- Cr2MnNbO8 [No. 65]: r²SCAN+U magnetic moment per atom 0.0 μ_B/atom
- Ga3MnTi6 [No. 11]: r2SCAN meta-GGA magnetic moment per atom 0.0 μ_B/atom
- Y3ZnAl [Cmcm]: r2SCAN meta-GGA magnetic moment per atom 0.0 μ_B/atom
- CrRuSb6 [No. 12]: r²SCAN+rVV10 magnetic moment per atom 0.4 μ_B/atom